{"formula": "HfGa₁₂", "sg": "No. 225", "xc": "DFT-HSE06", "density of states within about 0.4 eV of the Fermi level [states/eV per atom]": 0.300}
{"formula": "CaSn₂Zn₃O₆", "sg": "No. 99", "xc": "DFT (LDA)", "density of states within about 0.4 eV of the Fermi level [states/eV per atom]": 0.029}